Simulation summary

ordered Rb₀.₅Li₀.₅NpS₂ (#63); r2SCAN; mean Bader basin volume (Rb): 27.5 Å³; mean Bader basin volume (Li): 3.4 Å³; mean Bader basin volume (Np): 21.7 Å³; mean Bader basin volume (S): 32.8 Å³